| formula | system | functional | mean distance from N to 3 N neighbours (for the defect's N) [Å] | net spin moment [μB] |
|---|---|---|---|---|
| 2H-aluminum nitride | antisite N on the Al sublattice, charge state +3, Cs symmetry | DFT-r2SCAN | 1.371 | 1 |